Simulation summary

Q: What does TM give for ordered Sc₀.₅Ga₂.₅BN₄ [No. 156] (remark: doubtful: the cell isn't fully relaxed)?
A: The hole mass (harmonic mean over directions) is 0.678 m_e.

Task: estimate the rVV10 result for C₁₂H₁₂Cl₄N₂Ni [No. 2] (on the lattice of C12H12Cl4N2Pd) (remark: doubtful).
Answer: hole mass (harmonic mean over directions) 3.697 m_e

Q: What does r²SCAN give for Pb7SSe4Te2 [R-3m] (+1.6% uniaxial strain along [11-20], other dimensions held) (remark: doubtful)?
A: The hole mass (harmonic mean over directions) is 0.146 m_e.

Q: What does GGA-PBEsol give for Ca₃Ga₂O₆ [No. 139]?
A: The hole mass (harmonic mean over directions) is 1.040 m_e, the shear modulus (Hill average) is 43.84 GPa, the Young's modulus (Hill average) is 118.7 GPa, the elastic constant C11 is 183.8 GPa and the elastic constant C12 is 171.4 GPa.

Task: estimate the r²SCAN+D3(BJ) result for C₂H₆Zn [No. 14] (at 0.5 GPa) (remark: doubtful).
Answer: hole mass (harmonic mean over directions) 2.038 m_e

Q: What does r²SCAN give for alpha-PbO2-type tin dioxide [No. 60] (-3% biaxial strain in the (100) plane)?
A: The hole mass (harmonic mean over directions) is 1.484 m_e, the median energy of the optical transitions is 9.973 eV, the energy relative to the unstrained cell is 17.66 meV/atom and the mean in-plane stress, positive in tension is -7.777 GPa.

Task: estimate the TPSS result for SrAgTeBr [P4/nmm].
Answer: hole mass (harmonic mean over directions) 0.597 m_e

Task: estimate the GGA-PBEsol result for Na₂TlInCl₄ [No. 74] (on the lattice of Na2TlInBr4) (remark: doubtful).
Answer: hole mass (harmonic mean over directions) 2.003 m_e

Task: estimate the r²SCAN result for Cd₂TaN₃ [No. 12] (remark: doubtful).
Answer: hole mass (harmonic mean over directions) 0.594 m_e

Q: What does r²SCAN give for CdMnSe₂ [No. 8] (+1.6% biaxial strain in the (001) plane)?
A: The hole mass (harmonic mean over directions) is 0.442 m_e, the largest spin moment on one atom is 4.403 μB, the energy relative to the unstrained cell is 3.787 meV/atom and the mean in-plane stress, positive in tension is 1.364 GPa.

Task: estimate the r²SCAN result for ordered In₀.₇₅Ga₀.₁₂₅Al₀.₁₂₅N [No. 156] (+1.2% biaxial strain in the (0001) plane).
Answer: hole mass (harmonic mean over directions) 0.227 m_e, energy relative to the unstrained cell 3.597 meV/atom and mean in-plane stress, positive in tension 3.477 GPa

Task: estimate the LDA result for C23H12F3NO6Se4 [P-1] (on the lattice of C23H12F3NO6S4).
Answer: hole mass (harmonic mean over directions) 2.791 m_e